Calculated properties

At the ωB97M-V//r²SCAN+rVV10 level, AlMe2Cl adsorbed on bare Si(111), with adatoms and rest atoms (2×2) (coverage 0.65 per nm², intact) (remark: the same calculation in r2SCAN+rVV10 missed its lab check; partly dissociated, with a bond stretched by over 18%; counts from the monomer, though the vapour can be largely dimers; at best metastable, as a reacted form is lower in r2SCAN+rVV10) shows an E_slab+ads − E_slab − E_ads,free of -1.66 eV.
At the LAK ΔSCF on r²SCAN geometries level, a Ga atom (neighbours O at 1.82, 1.88 and 1.91 Å; H at 1.55 Å; nearest metal Zn at 2.96 Å; 1.55 Å from the defect) at an O vacancy holding one H (charge -1; as H on metal; the missing O was bonded to 2 In and 1 Ga; nearest metals Ga at 1.7 Å, In at 2.6 Å, Ga at 3.2 Å, Zn at 3.3 Å and In at 3.5 Å) in InGaZnO4 in a low-density amorphous state at 4.75 g/cm³ (remark: not checked against measurements; a learned potential made the glass; it may ionize in a larger cell; metals trap two of the electrons, and in HSE06 such forms are almost never as stable as charge +1; without the cell's charged background, about 0.2 eV higher per unit of positive charge) shows a Ga 2p core-level binding energy shift relative to the Ga average in the defect-free film of -0.01 eV.
According to PBEsol ΔSCF on r²SCAN+rVV10 geometries, an O atom (in F4HMoO; bonded to H and Mo; accepting 2 H bonds from O) of the adsorbed product of the step O-MoF5* + H2O → O-MoF4(OH)* + HF (earlier: MoF6 binds at O-H and loses F as HF) on hydroxylated α-Al2O3(0001) surface with 15.3 bridging OH groups per nm² (coverage 0.73 per nm²) (remark: not checked against measurements; the product may have lower forms; less sure, as electrons probably drifted into a level that the hole pulls down) has an O 1s BE shift from O with 2 bonded H neighbors in H2O vapor of -3.03 eV.
At the r2SCAN level, oxygen vacancy in amorphous In–Ga–O (In:Ga = 1:1) (mean over O sites bonded to 4 In) (remark: a learned potential made the glass; not checked against measurements) shows a relative energy with respect to the average oxygen site, charge +2 of -0.09 eV.
According to PBE0-D3(BJ)//ωB97X-D3(BJ), dissociative electron attachment to gas-phase CFClBr2 yielding F⁻ and CClBr2 (remark: not checked against measurements) has a thermochemical threshold at 0 K of 1.07 eV.
According to harmonic transition-state theory on r²SCAN+rVV10//rev-vdW-DF2, CH2CHCHC(a) → CHCHCHC(a) + H(a) on the Ru(0001) facet (remark: the same calculation in rev-vdW-DF2 missed its lab check on barriers) has a decadic logarithm of the forward rate coefficient in s⁻¹ at 200 °C of 11.4, a decadic logarithm of the forward rate coefficient in s⁻¹ at 300 °C of 11.6, a decadic logarithm of the forward rate coefficient in s⁻¹ at 400 °C of 11.8 and a lg(k_rev/s⁻¹) at 300 °C, site-normalised, unit coverages of 5.9.
According to r2SCAN, an extra Ru atom in amorphous La2O3 (Fermi level at mid-gap) (remark: not checked against measurements; a learned potential made the glass) has a lowest-energy charge state of 2 e.
According to r²SCAN+rVV10, the reaction O-H* + WF6 → O-WF5* + HF on a-SiO2 slab with 4.1 surface OH per nm² (1.45 nm² cell) (remark: one patch of a glass that a learned potential made; the slab has a lower form) has a H–F separation at the saddle point for the bond that forms of 1.39 Å, a W–O separation at the saddle point for the bond that forms of 2.04 Å, an O–H separation at the saddle point for the bond that breaks of 1.03 Å, a W–F separation at the saddle point for the bond that breaks of 2.04 Å, a lower bound on the imaginary frequency of the transition state of 145 cm^-1 and a zero-point correction to the TS energy referenced to the separated reactants of -0.02 eV.
At the LC-ωPBE-D3(BJ)/SMD//B3LYP-D4 level, the aqueous reaction HF + H16GeSi9 (SMILES [SiH2]1[SiH]2[SiH2][SiH]3[SiH2][SiH]1[SiH2][SiH]([SiH2]2)[GeH2]3) → H17FGeSi9 (SMILES [F][GeH2][SiH]1[SiH2][SiH]2[SiH2][SiH2][SiH2][SiH]([SiH2]2)[SiH2]1) (undissociated molecules at 1 mol/L in pure water, no explicit solvent) (remark: checked against only a few measurements; the continuum hydrates HF too weakly) shows a Gibbs free energy change for the reaction at 25 °C of 22.0 kJ/mol.
According to rev-vdW-DF2, adsorbed cyclo-CH(O)CHCHCHCH on the (111) surface of molybdenum has a d_min(O–Mo), adsorbate O to surface Mo of 1.91 Å, a d_min(C–Mo), adsorbate C to surface Mo of 2.18 Å, a d_O–C of the adsorbed species of 1.42 Å and a maximum C-C bond length within the adsorbate of 1.54 Å.
At the HSE06 (partly with r²SCAN force constants) + T-matrix and Boltzmann transport level, the O interstitial in wurtzite GaN in P6_3mc, no. 186 (charge -2, no free-carrier scattering, 1e20 defects/cm³) (remark: the same calculation in r2SCAN missed its lab check on dopants that give free carriers; the defect's scattering is probably a little low) shows an average defect scattering rate of 1 THz phonons from the force-constant difference alone of 0.23 ns⁻¹, an average defect scattering rate of 1.5 THz phonons from the force-constant difference alone of 1.2 ns⁻¹, an average defect scattering rate of 2 THz phonons from the force-constant difference alone of 4.1 ns⁻¹, an average defect scattering rate of 3 THz phonons from the force-constant difference alone of 34 ns⁻¹, an average defect scattering rate of 4 THz phonons from the force-constant difference alone of 92 ns⁻¹ and an average defect scattering rate of 6 THz phonons from the force-constant difference alone of 74 ns⁻¹.
According to PBEsol ΔSCF on r²SCAN+rVV10 geometries, an O atom (bonded to 3 Ir of the surface) of adsorbed atomic O on (111) surface of iridium with 25% of its fcc hollows occupied by oxygen in a 2×2 superstructure (coverage 0.98 per nm²) has an O 1s BE (vs. E_F, one-point calibration to experiment) of 530.44 eV.
At the PBEsol on HSE06 geometries level, C on Si's site next to a vacancy of Si in beta-Si3N4 in P63/m (charge 0, spin 1, about C1 symmetry, nucleus: N with 2 Si at 1.63 to 1.64 Å, 2.97 Å from the atom with the most spin) (remark: the ground state is unsure) shows an isotropic ¹⁴N hfcc of 8.12 MHz, a ¹⁴N anisotropic hyperfine constant b (A∥ = a + 2b) of 3.44 MHz, a ¹⁴N quadrupole coupling constant e²qQ/h of -1.16 MHz and a Voronoi atomic spin population ρ of 0.158 electrons.
At the RPBE level, B hopping between interstitial positions in hcp Co in P6_3/mmc, no. 194 (path: the lowest for long-range travel within one plane) (remark: this method missed its lab check) shows a pressure derivative of the migration barrier, dE_m/dP of 1.5 Å^3, a slope of migration energy vs. tensile biaxial strain in the (001) plane of 43 meV/%, a lower limit over orientations of the slope of hopping barrier versus tensile strain, uniaxial loading along [100] of 4 meV/% and a maximum strain derivative of the migration barrier over orientations, uniaxial stress along [100] (tensile strain positive) of 16 meV/%.
According to ωB97M-V//ωB97X-D3(BJ), the gas-phase ion-pair formation e⁻ + AlCl3(NMe3) → AlCl3⁻ + NMe3⁺ + e⁻ (remark: not checked against measurements) has a thermochemical threshold at 0 K of 8.37 eV.
At the r²SCAN molecular dynamics level, one impact of a neutral 14.3 eV Xe atom on bare Pt(111) (incident at 45° from the normal, on a line that passes 1.63 Å from Pt at the top and 1.95 Å from Pt at the top, slab at 0 K, depths below the host's highest atom, negative above it) (remark: one trajectory, not a mean) shows a potential energy gain after 1.3 fs of -0.06 eV, a potential energy gain after 16.5 fs of -0.10 eV, a potential energy gain after 30.6 fs of -0.12 eV, a potential energy gain after 44.7 fs of -0.04 eV, a potential energy gain after 59 fs of 0.36 eV and a potential energy gain after 73.5 fs of 1.43 eV.